CuAl2-type Ta2Ni, iron-for-nickel substitution, 1 in 8; MS0; density of states within about 0.4 eV of the Fermi level: 0.891 states/eV per atom
(11-20)-oriented Pb3CdS2Se2 surface (#166), 10.4 Å film; SCAN+rVV10 (remark: doubtful: it includes the strain energy of another functional's geometry); surface energy: 0.49 J/m2
wolframite-type NiMoO4 (P2/c), Ti substituting for Mo, 1 in 8; DFT-PBEsol (remark: not the ground state); substitution energy: -1.32 eV
CrMn2Si (#225), cobalt-for-manganese substitution, 1 in 16; HSE12s; density of states within about 0.4 eV of the Fermi level: 0.396 states/eV per atom
Sr3WO6 (R-3), Ta substituting for W (site 1 of 2), 1 in 4; DFT-r2SCAN (remark: doubtful); substitution energy: -0.05 eV
In2PSb (#38); DFT-r2SCAN; density of states within about 0.4 eV of the Fermi level: 0.395 states/eV per atom
Ba2AlTe4 (#11); HSE12s (remark: doubtful); density of states within about 0.4 eV of the Fermi level: 0.012 states/eV per atom
Ba2MgBi2 (#36); HSEsol; calculated band gap: 0.89 eV
Al2SeSTe (#9); SevenNet-0 (machine-learned potential); volume: 28.3 Å³/atom
Cu3Sc2InO6 (C2/m); DFT-r2SCAN; elastic Debye temperature: 412.2 K
4H-BaCrO3 (P63/mmc), neutral O vacancy (site 2 of 2), 40-atom cell, from the pure elements; DFT-r2SCAN (remark: not the ground state; doubtful: it includes the strain energy of another functional's geometry); defect formation energy: 2.62 eV
K2NaZnF6 (I4/m), Cd substituting for Zn, 1 in 4; PET-OMat-S (machine-learned potential); substitution energy: 0.95 eV
Rb4Li4SeSTe2 (#107); DFT (LDA); energy of formation: -1.26 eV/atom
(001)-oriented Sr5Sn2 surface (#15), 12.6 Å film; vdW-DF-C09; work function: 2.17 eV
Pb3Sn2S3Se2 (#8), neutral vacancy on the selenium sublattice (next to 6 Pb), 30-atom cell; DFT-r2SCAN; mean outward shift of the defect site's first shell of neighbours: -0.199 Å; largest shift of a host atom: 0.465 Å
SrAu3Ge (#12), neutral gold-on-germanium antisite defect, 30-atom cell, from the pure elements; PET-OMAD-S (machine-learned potential); defect formation energy: 0.83 eV
Na4TlI5 (Immm), (100) surface, 9.1 Å film; PET-MAD-S 1.6+D3(BJ) (machine-learned potential); surface energy: 0.30 J/m2
TlSe-type InGaTe2 (I4/mcm), Re substituting for Ga, 1 in 8; DFT-HSE06 (remark: doubtful: it includes the strain energy of another functional's geometry); substitution energy: 3.74 eV
Sr2ZnSb2 (Cmc21); PET-MAD-S 1.6+D3(BJ) (machine-learned potential); energy of formation: -1.02 eV/atom
In3Ga2Te5 (#139); PET-OMat-S (machine-learned potential); bulk modulus: 39 GPa
TiPtS2Se2 (#6), iodine-for-selenium substitution (next to 1 Pt and 2 Ti), 1 in 8; r2SCAN+rVV10; lattice constant a: 5.929 Å; lattice constant b: 3.575 Å; lattice constant c: 5.965 Å; mean distance from the doped site to its 3 nearest neighbours: 2.950 Å; change in volume per atom: 2.258 %
Rh2Ga5 (C2/c), (001) surface, 3.6 Å film; DFT-PBEsol; work function: 4.34 eV
(110)-oriented Mg5ZnO6 surface (#115), 7.9 Å film; HSEsol; ionization energy: 6.02 eV
elemental iron (Fe) (#225); TM (remark: doubtful); density of states within about 0.4 eV of the Fermi level: 1.641 states/eV per atom